MACE-MPA-0 (machine-learned potential) predicts that a (10-10)-oriented surface of ZrNi2Si in P6_3/mmc (slab thickness = 10.2 Å) has a surface energy of 2.42 J/m2. PET-MAD-S 1.6 (machine-learned potential) predicts that MoPd3 in R-3m has a formation energy from the elements of 0.00 eV per atom. PBEsol predicts that a (001) slab of Ba2LaO3 (roughly 12 angstroms thick, using the ordered phase's crystallographic axes, outermost barium atoms replaced by strontium) has a mean density of states in a window of roughly ±0.2 eV centred on E_F of 0.357 states/eV per atom. r2SCAN+SOC gives niobium substituting for hafnium (NbHf) in HfTi5AlC3 in R3m (site fraction 1/4) (remark: doubtful: it includes the strain energy of another functional's geometry) a substitutional energy of 0.09 eV.